Relaxed structures from a DFT study of Y on Al's site next to a vacancy of Al in AlN (P63mc)

They can include metastable forms, forms that only their symmetry keeps from distorting, and reference structures, such as a clean host or a free molecule. Many lattices were held, and may come from another functional. Learned potentials proposed many of the starting structures, and made any amorphous part.

A supercell with the defect (78 Al, 80 N and 1 Y atoms, net moment 1 μB), relaxed in HSE06:
159
Lattice="-12.4285 0 0 6.2142 -5.3817 9.9579 -1.5536 13.4542 0" pbc="T T T"
Al -6.208 1.843 0.011
Al -9.335 1.856 -0.001
Al -7.765 4.495 0.002
Al -4.643 4.49 0
Al -9.321 7.178 0
Al -6.203 7.156 0.007
Al -4.662 9.861 0.001
Al -6.184 12.539 0.009
Al -3.13 12.557 0.002
Y -9.41 12.51 0.214
N -11.103 -0.769 1.797
N -10.879 9.612 1.799
N -4.649 -0.904 1.913
N -1.562 -0.896 1.902
N -9.308 1.806 1.907
N -6.211 1.811 1.914
N -3.108 1.789 1.901
N 0.001 1.805 1.894
N -10.878 4.492 1.898
N -7.764 4.489 1.904
N -4.651 4.489 1.904
N -1.558 4.48 1.895
N -9.314 7.176 1.901
N -6.208 7.171 1.909
N -3.107 7.173 1.898
N -0.018 7.159 1.898
N -7.752 9.872 1.904
N -4.657 9.865 1.907
N -1.564 9.862 1.896
N -7.705 -0.861 2.374
Al -4.668 0.892 2.496
Al -1.551 0.9 2.487
Al -10.857 0.953 2.51
Al -9.322 3.605 2.492
Al -6.206 3.599 2.493
Al -3.106 3.58 2.487
Al -0.002 3.598 2.485
Al -10.878 6.285 2.483
Al -7.762 6.276 2.49
Al -4.654 6.277 2.496
Al -1.568 6.266 2.494
Al -0.054 8.941 2.508
Al -9.268 8.965 2.511
Al -6.204 8.964 2.495
Al -3.116 8.957 2.495
Al -1.602 11.628 2.516
Al -4.661 11.659 2.501
Al -7.76 0.951 2.615
Al -7.719 11.641 2.615
N -3.085 -1.791 4.396
N 0.002 -1.794 4.393
N -4.656 0.897 4.399
N -1.546 0.897 4.388
N 1.559 0.913 4.394
N -9.332 3.604 4.39
N -6.207 3.604 4.39
N -3.103 3.583 4.385
N 0.001 3.592 4.383
N -7.772 6.279 4.386
N -4.654 6.281 4.401
N -1.562 6.278 4.397
N 1.547 6.286 4.381
N -9.308 8.971 4.394
N -6.206 8.961 4.391
N -3.101 8.966 4.399
N -0.004 8.966 4.387
N -6.127 -1.833 4.485
N -7.762 0.991 4.484
N -9.323 -1.797 4.61
Al -7.721 -0.87 4.82
Al -4.623 -0.89 5.019
Al -1.547 -0.892 4.99
Al 1.528 -0.869 4.988
Al -9.329 1.824 5.019
Al -6.19 1.82 5.01
Al -3.101 1.791 4.978
Al -0.002 1.803 4.981
Al -7.77 4.485 4.972
Al -4.654 4.482 4.97
Al -1.554 4.48 4.973
Al 1.547 4.495 4.978
Al -9.326 7.172 4.974
Al -6.218 7.173 4.97
Al -3.108 7.176 5.008
Al -0.005 7.171 4.979
Al -7.75 9.849 5.02
Al 1.559 9.826 4.989
Al -4.658 9.869 4.979
Al -1.549 9.868 4.992
N -7.76 -0.896 6.832
N -6.218 -3.601 6.904
N -3.115 -3.577 6.868
N 0.008 -3.582 6.877
N 3.103 -3.602 6.887
N -4.644 -0.886 6.906
N -1.546 -0.897 6.887
N 1.55 -0.89 6.883
N -6.202 1.791 6.894
N -3.1 1.787 6.877
N 0.001 1.791 6.877
N 3.094 1.804 6.904
N -7.779 4.48 6.867
N -4.666 4.459 6.863
N -1.55 4.472 6.863
N 1.547 4.489 6.878
N -9.338 7.177 6.865
N -6.24 7.18 6.862
N -3.12 7.171 6.929
N -0.001 7.181 6.868
Al -6.221 -1.785 7.441
Al 3.125 -1.787 7.435
Al -7.77 0.881 7.438
Al -3.101 3.582 7.449
Al -7.795 6.272 7.443
Al -4.708 6.251 7.436
Al -3.102 -1.787 7.48
Al 0.006 -1.791 7.48
Al -4.655 0.903 7.482
Al -1.549 0.897 7.473
Al 1.551 0.899 7.48
Al -6.234 3.575 7.454
Al 0.001 3.582 7.47
Al 3.097 3.592 7.477
Al -1.535 6.26 7.469
Al 1.544 6.28 7.47
Al -6.211 8.974 7.459
Al -3.11 9 7.473
Al -0.007 8.966 7.48
Al 3.103 8.963 7.478
N -1.56 -4.299 9.332
N -6.28 3.529 9.343
N -3.104 3.588 9.349
N -4.907 6.136 9.292
N -1.409 6.18 9.329
N -7.848 6.26 9.334
N -4.654 -4.479 9.356
N 1.543 -4.49 9.382
N 4.657 -4.487 9.377
N -6.217 -1.791 9.358
N 0.017 -1.757 9.375
N 3.107 -1.803 9.353
N -3.122 -1.749 9.376
N -4.666 0.912 9.38
N -1.553 0.903 9.373
N 1.559 0.891 9.375
N 4.645 0.874 9.354
N 0.024 3.547 9.369
N 3.094 3.579 9.373
N 1.566 6.271 9.367
Al -6.216 -3.581 9.946
Al 4.654 -0.909 9.945
Al -6.244 1.764 9.949
Al 3.108 1.786 9.95
Al -4.73 4.401 9.868
Al 4.638 4.477 9.943
Al -6.319 7.16 9.865
Al 3.101 -3.588 9.957
Al -4.676 -0.88 9.953
Al -1.513 4.441 9.952
